DFT results

formula	symmetry	method	result
MgPt2RhO6	Cmmm	r2SCAN meta-GGA	first-neighbor distance r(Rh–O) 1.95 Å; first-neighbor distance r(Pt–O) 2.01 Å; first-neighbor distance r(Mg–O) 2.15 Å
Pd8BBi2	C2/m, #12	r2SCAN meta-GGA	reflectance (λ = 450 nm) 50 %; reflectance (λ = 550 nm) 52 %; reflectance (λ = 633 nm) 57 %; reflectance (λ = 650 nm) 58 %